According to r2SCAN, F<sub>5</sub>NOs [P-1] has a maximum magnetic moment on an individual atom of 1.13 Bohr magnetons, a saturation magnetisation μ_0M_s of 0.00 T and an energy of the lowest non-ferromagnetic order relative to the ferromagnetic state of -39.5 meV per magnetic atom.